## reduced-density amorphous InGaZnO4 (ρ = 5.24 g cm⁻³), O atom (bonded to 4 In at 2.12 to 2.49 Å), defect-free, quenched sample 4
r2SCAN with semicore states results
remark: such values missed their lab check; a learned potential made the glass
¹⁷O NMR quadrupolar coupling parameter C_Q: 3.15 MHz